| Compound | Case | Method | Remark | Transition-state energy referenced to the vapor-phase reactant [eV] |
|---|---|---|---|---|
| reaction MoH2Cp2* → MoH2(Cp)* + (Cp)* on Mo(110) precovered with 1.1 (Cp) per nm² | surface cell area 1.75 nm² | RPBE//rev-vdW-DF2 | the barrier may be far too high, as the path may not begin at the reactant's lowest pose | -1.52 |
| reaction Ru(EtCp)(dmpd)* → Ru(cyclo[C(CHCH3)CHCHCHCH])(dmpd)* + H* on Ru(0001) precovered with 7.5 NH per nm² | 1.59 nm² cell, dmpd: 2,4-dimethylpentadienyl | RPBE//rev-vdW-DF2 | any barrier to entering the layer is left out | 2.20 |